Pt$_3$Ta (space group Pmmn) by r2SCAN -> bulk modulus B 284 GPa
Mg3Hg12TiS16 (space group I-43m) by r2SCAN+rVV10 -> bulk modulus B 60 GPa
WCs$_2$O$_4$ (space group Pnma) by r2SCAN -> bulk modulus B 21 GPa
Li3Mn2(P2O7)2 (space group P1) by r2SCAN+U -> bulk modulus B 72 GPa
W$_3$O$_8$ (space group Pbam) by r2SCAN+U -> bulk modulus B 193 GPa
Al$_2$MgSiN$_4$ (space group I$\bar{4}$2m) by r2SCAN -> bulk modulus B 202 GPa
NaCN$_2$H (space group Pbcm) by r2SCAN -> bulk modulus B 31 GPa
BaGa2SiS6 (space group P1) by r2SCAN+rVV10 -> bulk modulus B 41 GPa
PrTiGe (space group P4/nmm) by r2SCAN -> bulk modulus B 73 GPa
AlFeTm (space group Amm2) by r2SCAN -> bulk modulus B 90 GPa
Mg$_3$SeS$_2$ (space group P$\bar{3}$m1) by r2SCAN+rVV10 -> bulk modulus B 76 GPa
NiTeO$_3$ (space group Pnma) by r2SCAN+U -> bulk modulus B 114 GPa
IrSe$_2$ (space group Pnma) by r2SCAN -> bulk modulus B 117 GPa
ZnAlPS (space group R3m) by r2SCAN+rVV10 -> bulk modulus B 85 GPa
GaTa$_{16}$C$_8$As$_7$ (space group P$\bar{6}$m2) by r2SCAN -> bulk modulus B 230 GPa
Pd$_3$Cu$_2$Se$_4$ (space group P2$_1$/c) by r2SCAN -> bulk modulus B 59 GPa
Hf$_{15}$MgGe$_{16}$ (space group Cm) by r2SCAN -> bulk modulus B 131 GPa
NdAsTe (space group Pnma) by r2SCAN+rVV10 -> bulk modulus B 68 GPa
Zr$_3$TeCl$_7$ (space group P3m1) by r2SCAN+rVV10 -> bulk modulus B 16 GPa
CaSc2O4 (space group Pnma) by r2SCAN -> bulk modulus B 158 GPa
PbIn2S4 (space group Pnma) by r2SCAN+rVV10 -> bulk modulus B 70 GPa
Gd3AlO (space group Pm-3m) by r2SCAN -> bulk modulus B 85 GPa
Ni$_7$CaC$_{32}$O$_{32}$ (space group R3) by r2SCAN+rVV10 -> bulk modulus B 10 GPa
Mg2RhSi2 (space group C2/m) by r2SCAN -> bulk modulus B 102 GPa